Simulation summary

Crystal, Symmetry, Case, Functional, Remark, Result
Rb2Ag2ZrSe2Te2, C2, "neutral Te_{Ag} (site 2 of 2), supercell size: 36 atoms", HSE03, -, calculated largest gap near E_F 1.280 eV; net spin magnetisation per cell 1 Bohr magnetons; largest single-site spin moment (m_max) 0.171 Bohr magnetons
Zn2CdHg2Se2Te3, P1, -, PBEsol+D3, doubtful: the gap is so narrow that the bands may be crossed or inverted, calculated bandgap energy 0.04 eV